First-principles data

When an O atom (bonded to 1 In, 1 Ga and 1 Zn at 1.80 to 2.02 Å) in amorphous InGaZnO4 generated with a cooling rate of 3 K/ps (quenched, defect-free, sample ID 5) is calculated with HSE06 on r2SCAN geometries (remark: such values missed their lab check; a learned potential made the glass), the nuclear quadrupole coupling constant C_Q of ¹⁷O is 5.70 MHz.